First-principles data

TASK predicts that magnesium hafnium bismuth oxide (Mg2HfBiO6) (#146) ((0001)-plane biaxial strain: -2.4%) has a calculated band gap of 0.00 eV. r²SCAN gives CaFeIrGe2 (I-4m2) (+0.75% biaxial strain in the (100) plane) a calculated band gap of 0.00 eV. r²SCAN predicts that the Ti-Pt-Al compound TiPt4Al3 (#123) has a density of 12.81 g/cm³, a mean distance to the nearest neighbour of 2.658 Å, a lattice constant a of 6.484 Å, a lattice constant c of 2.803 Å and a mean distance from the Pt site to its 8 nearest neighbours of 2.687 Å. r²SCAN predicts that TlICl6 (R-3m) has a hole mass (harmonic mean over directions) of 2.092 m_e.